An In atom (bonded to 5 O at 2.08 to 2.18 Å) in InGaZnO₄ quenched into the amorphous state at 3 K ps⁻¹ (no defects, quench #8) was studied in r2SCAN with semicore states (remark: such values missed their lab check, which had only other elements; a learned potential made the glass), where its ¹¹⁵In quadrupole coupling C_Q (eQV_zz/h) equals 239 MHz. An In atom (bonded to 5 O at 2.05 to 2.32 Å) in amorphous In2O3 (defect-free, quenched sample 2) was studied in r²SCAN (remark: such values missed their lab check, which had only other elements; a learned potential made the glass; the sign means little, as η is near 1), where its ¹¹⁵In quadrupole coupling C_Q (eQV_zz/h) equals 313 MHz and its quadrupolar asymmetry equals 0.91. An In atom (with a share of the trapped electrons; neighbours O at 2.15, 2.17, 2.28 and 2.40 Å; nearest metal In at 2.83 Å; 1.9 Å from the defect) at an O vacancy (charge 0; the missing O was bonded to 3 In; nearest metals In at 1.8 Å, In at 1.9 Å, In at 2.7 Å, Zn at 3.0 Å and Zn at 3.3 Å) in amorphous In-Zn oxide (In:Zn = 1:1) was studied in r²SCAN (remark: such values missed their lab check, which had only other elements; a learned potential made the glass), where its ¹¹⁵In quadrupole coupling C_Q (eQV_zz/h) equals -251 MHz and its quadrupolar asymmetry equals 0.55. Within LAK on r2SCAN geometries, an In atom (bonded to 5 O; 3.40 Å from the defect) at interstitial H (charge -1; as H on metal; nearest metals In at 1.8 Å, Ga at 1.9 Å, Zn at 3.3 Å, In at 3.4 Å and In at 3.4 Å) in amorphous 2:2:1 indium-gallium-zinc oxide (remark: such values missed their lab check, which had only other elements; a learned potential made the glass; usually not the lowest form at this charge; includes a lasting rearrangement of the glass) is found to have a ¹¹⁵In quadrupole coupling C_Q (eQV_zz/h) of -93 MHz.